Compound & Symmetry & System & Method & Remark & γ_surf [J/m2] & experiment \\
\hline
Al2CO & P-6m2, hexagonal & (11-20) slab, film 3.5 angstroms in thickness & r2SCAN+rVV10 & doubtful: it includes the strain energy of another functional's geometry & 1.44 & - \\
NiO & Fm-3m, cubic & (001) slab, film 6.3 angstroms in thickness & SevenNet-l3i5 (machine-learned potential) & not the ground state & 1.29 & - \\
C14 HfAl2 & - & (10-10) slab, film 9.0 angstroms in thickness & PET-OMat-S (machine-learned potential) & - & 1.61 & - \\
beta-Ge3N4 & - & (0001) slab, film 6.2 angstroms in thickness & GGA-PBE & - & 1.86 & - \\
tetragonal CsO2 & - & (100) slab, film 8.9 angstroms in thickness & SevenNet-0 (machine-learned potential) & - & 0.16 & - \\
ScAuGa & P6_3mc, hexagonal & (11-20) slab, film 4.4 angstroms in thickness & PET-OMat-S (machine-learned potential) & - & 1.21 & - \\
BeZnO2 & P3m1, trigonal & (11-20) slab, film 5.9 angstroms in thickness & SevenNet-l3i5 (machine-learned potential) & - & 0.46 & - \\
LiC & Immm, orthorhombic & (010) slab, film 21.7 angstroms in thickness & PBEsol+D3 & doubtful: it includes the strain energy of another functional's geometry & 1.17 & - \\
zinc-blende GaN & F-43m, cubic & (110) slab, film 9.5 angstroms in thickness & GGA-PBEsol & - & 1.95 & - \\
TaCu & R-3m & (11-20) surface, 9.8 Å film & WC & doubtful: it includes the strain energy of another functional's geometry & 2.33 & - \\
ordered Ge0.5Si0.5O2 & I4_1md, tetragonal & (110) slab, film 8.6 angstroms in thickness & GGA-PBEsol & - & 1.13 & - \\
monoclinic Cr3Te4 & - & (001) slab, film 18.4 angstroms in thickness & GGA-PBE & - & 0.78 & - \\
CaGa2Sb2 & R-3m, rhombohedral & (11-20) slab, film 4.4 angstroms in thickness & GGA-PBE & - & 0.45 & - \\
AuAlTe2 & P3m1, trigonal & (11-20) slab, film 4.4 angstroms in thickness & r²SCAN & doubtful: it includes the strain energy of another functional's geometry & 0.00 & - \\
Cs2SnBr2I4 & Imm2, orthorhombic & (110) slab, film 13.7 angstroms in thickness & MACE-MPA-0 (machine-learned potential) & - & 0.03 & - \\
PtNiSi2 & Pmn2_1, orthorhombic & (100) slab, film 14.0 angstroms in thickness & PET-OMAD-S (machine-learned potential) & - & 1.85 & - \\
ordered In0.5Al0.5N & P3m1, trigonal & (11-20) slab, film 5.0 angstroms in thickness & r²SCAN & doubtful: it includes the strain energy of another functional's geometry & 1.71 & - \\
Co3Mn & Pm-3m, cubic & (111) slab, film 3.9 angstroms in thickness & GGA-PBEsol & doubtful & 2.79 & - \\
In2PAs & R3m & (11-20) surface, 8.6 Å film & PBEsol+D3(BJ) & doubtful: it includes the strain energy of another functional's geometry & 0.81 & - \\
PdSeS & P2_1/c, monoclinic & (010) slab, film 8.5 angstroms in thickness & vdW-DF2 & doubtful: it includes the strain energy of another functional's geometry & 0.61 & - \\
rock-salt ScN & Fm-3m, cubic & (001) slab, film 6.8 angstroms in thickness & GGA-PBE & - & 1.19 & - \\
In4NP2As & R3m, rhombohedral & (11-20) slab, film 6.1 angstroms in thickness & GGA-PBE & - & 0.49 & - \\
ordered Mg0.2Zn0.8S & R3m, rhombohedral & (11-20) slab, film 3.9 angstroms in thickness & GGA-PBE & - & 0.33 & - \\
Ga2AlNAs2 & Imm2 & (010) surface, 7.7 Å film & GGA-PBE & - & 0.47 & - \\
Mg2CdO3 & Immm, orthorhombic & (010) slab, film 9.0 angstroms in thickness & GGA-PBEsol & doubtful: it includes the strain energy of another functional's geometry & 0.80 & - \\
MgSiO3 & C2/m & (100) surface, 10.4 Å film & GGA-PBE & - & 0.92 & - \\
HfOS & P2_13, cubic & (001) slab, film 8.4 angstroms in thickness & GGA-PBE & doubtful: it includes the strain energy of another functional's geometry & 1.44 & - \\
HfNbCN & R3m & (11-20) surface, 9.4 Å film & LDA & - & 3.31 & - \\
GeSiN2O & Cm, monoclinic & (010) slab, film 6.0 angstroms in thickness & r²SCAN & doubtful: it includes the strain energy of another functional's geometry & 2.04 & - \\
fcc Fe & - & (001) slab, film 7.0 angstroms in thickness & MEAM (force field) & not the ground state & 2.35 & Fe (γ, Fm-3m): mean surface energy 2.1 J/m² (polycrystal) \\
HfNiSi2 & Pmn2_1, orthorhombic & (100) slab, film 5.7 angstroms in thickness & MACE-MPA-0 (machine-learned potential) & - & 1.50 & - \\
RuNiAl4 & R-3m, rhombohedral & (11-20) slab, film 8.1 angstroms in thickness & GGA-PBEsol & - & 1.58 & - \\